DFT results

1. MgY₂Ni in P4/mmm, #123: hybrid DFT (HSE06) bulk modulus B 53 GPa
2. MgZn₂S₂Te in Imm2, #44, Li_{Mg} center, 1 out of 5: hybrid DFT (HSE06) (remark: doubtful: it includes the strain energy of another functional's geometry) substitution energy E_sub 0.85 eV
3. Ti₅VGa₆ in Immm, #71: hybrid DFT (HSE06) theoretical energy band gap 0.00 eV
4. Zr₂AuAg in P4/mmm, #123, (110) slab, 8.6 Å thick film: EAM (force field) surface energy 1.32 J/m²
5. In₂Ga₄AlSb₇ in Imm2, #44, Ga_{In}⁰ center, 28-atom cell, chemical potentials of the pure elements: DFT (r2SCAN) formation energy -0.01 eV
6. NiSe2, sheet: hybrid DFT (HSE06) lattice constant a 3.475 Å, thickness d from the bottommost to the topmost atom 2.496 Å
7. Sc2CF2 in P-3m1: rVV10 bulk modulus B 81 GPa
8. Ca₂PF in Pmmn, #59, (010) slab, 4.2 Å thick film: DFT (LDA) theoretical direct band gap 1.048 eV
9. YZnSbO in P4/nmm, #129: hybrid DFT (HSE06) theoretical direct band gap 1.257 eV
10. PbClI in P4/nmm, #129, (100) slab, 11.8 Å thick film: DFT-PBEsol theoretical energy band gap 2.33 eV
11. Ta2VO6 in P42/mnm, Ni substituting for V, 1 in 4: DFT (r2SCAN) (remark: not the ground state) lattice constant a 4.762 Å, lattice parameter c 9.099 Å, average bond length at the dopant site (6 nearest neighbors) 2.089 Å, ΔV_atom/V_atom -0.528 %
12. Ti2Ta2Co in I4/mmm, neutral Ta-on-Co antisite, 25-atom cell: DFT-PBEsol mean outward relaxation of the nearest neighbours around the defect 0.097 Å, maximum host-atom displacement Δr_max 0.130 Å
13. Al8Si in I4/mmm, (101) surface, 14.4 Å film: DFT (LDA) (remark: doubtful: it includes the strain energy of another functional's geometry) surface energy 1.13 J/m²
14. Hf2AsP in R3m, Sc substituting for Hf (site 2 of 2), 1 in 26: hybrid DFT (HSE06) substitution energy E_sub -0.31 eV
15. Ba₂La₂Zr₃TiN₁₀ in I4mm, #107: DFT (r2SCAN) electronic density of states near the Fermi level (within about 0.4 eV) 0.547 states/eV per atom, ΔH_mix relative to BaLaTi₂N₅ (P4/mmm) and BaLaZr₂N₅ (P4/mmm) 2.388 meV atom⁻¹
16. orthorhombic perovskite barium hafnium sulfide, (001) slab, 3.5 Å thick film: DFT (r2SCAN) E_vac − E_CBM 3.95 eV
17. Co4Pt4Ni in I4/mmm: DFT-PBEsol magnetization M 0.98 μB/atom
18. Hf3Co2Ga4 in P-6, Sn substituting for Ga (9-fold site), 12.5% Sn: DFT (r2SCAN) electronic density of states near the Fermi level (within about 0.4 eV) 0.417 states/eV per atom
19. RbAu2PSe4 in I222, (010) surface, 12.0 Å film: DFT (r2SCAN) VBM depth below vacuum 5.38 eV
20. α-silver aluminate, (101̄0) slab, 6.7 Å thick film: AM05 electron work function 5.20 eV
21. AgCu₂GaS₄ in Pmn2₁, #31, Cd_{Ga} center, 1 out of 4: hybrid DFT (HSE06) electronic density of states near the Fermi level (within about 0.4 eV) 0.502 states/eV per atom
22. ZrPtSe₂Te₂ in P3̄m1, #164: hybrid DFT (HSE06) electronic density of states near the Fermi level (within about 0.4 eV) 0.207 states/eV per atom
23. ScPtNiGa in P6₃mc, #186: DFT-PBEsol elastic tensor component C33 222.5 GPa, elastic tensor component C44 49.05 GPa, Poisson's ratio ν_H in the Hill approximation 0.357, longitudinal sound velocity v_l (polycrystalline) 4.626 km/s, transverse elastic wave velocity in the polycrystal 2.182 km/s, Debye temperature derived from elastic moduli 293.6 K
24. Y4ScS5 in I4/mmm, neutral S vacancy (next to 1 Sc and 5 Y), 50-atom cell, from the pure elements: MACE-MPA-0 (machine-learned potential) formation energy 3.79 eV